DFT results

free pair of neutral argon and osmium atoms, lowest state identified, negative values mean the osmium end is negative; scalar-relativistic r2SCAN; dipole moment (0.3 Å apart) -3.99 D; dipole moment (0.35 Å apart) -2.56 D; dipole moment (0.4 Å apart) -2.10 D; dipole moment (0.45 Å apart) -2.05 D; dipole moment (0.5 Å apart) -1.88 D; dipole moment (0.6 Å apart) -0.94 D
gaseous MoO((CH3)3CNH)Cl3; ωB97X-D3(BJ); dipole moment 6.51 D
gaseous CoH, name: cobalt monohydride; ωB97M-V without VV10//ωB97X-D3(BJ); dipole moment 2.86 D
gaseous WEtF5, name: ethylpentafluorotungsten; ωB97M-V without VV10//ωB97X-D3(BJ); dipole moment 2.46 D
gaseous Ta(CH3)3Cl; ωB97X-D3(BJ); dipole moment 1.71 D
gaseous BiH2(iBu); PBE0-D3(BJ); dipole moment 1.23 D; HOMO energy -6.87 eV; computed HOMO-LUMO gap 6.41 eV; zero-point energy 351.7 kJ/mol; standard entropy at 298 K 383 J/(mol K); harmonic wavenumber of the strongest infrared band 1814 cm-1
free pair of neutral rubidium and palladium atoms, lowest state identified, negative values mean the palladium end is negative; scalar-relativistic r2SCAN; dipole moment (2.2 Å apart) -6.14 D; dipole moment (2.4 Å apart) -6.32 D
an isolated pair of neutral Ge and Pd atoms, lowest electronic state found, positive if the Pd end is positive; scalar-relativistic r2SCAN; dipole moment (0.3 Å apart) -2.34 D; dipole moment (0.35 Å apart) -0.96 D; dipole moment (0.4 Å apart) 0.34 D; dipole moment (0.45 Å apart) 2.67 D; dipole moment (0.5 Å apart) -2.03 D; dipole moment (0.6 Å apart) -2.10 D
gaseous Rh(C2H5)(acac)I(CO), acac: acetylacetonate; ωB97X-D3(BJ); dipole moment 5.87 D
gaseous Cu(NEt2); PBE0-D3(BJ); dipole moment 2.07 D; HOMO energy -5.14 eV; computed HOMO-LUMO gap 3.04 eV; zero-point energy 359.9 kJ/mol; standard entropy at 298 K 373 J/(mol K); harmonic wavenumber of the strongest infrared band 2918 cm-1
gaseous SrBr, name: strontium monobromide; ωB97M-V without VV10//ωB97X-D3(BJ); dipole moment 4.73 D
gaseous V(NtBu)Cl3; PBE0-D3(BJ); dipole moment 4.22 D; HOMO energy -8.27 eV; computed HOMO-LUMO gap 4.99 eV; zero-point energy 344.6 kJ/mol; standard entropy at 298 K 463 J/(mol K); harmonic wavenumber of the strongest infrared band 1320 cm-1